Calculated properties

trigonal Ti3C2N in #164 / r2SCAN meta-GGA / net magnetic moment μ: 0.00 μB per atom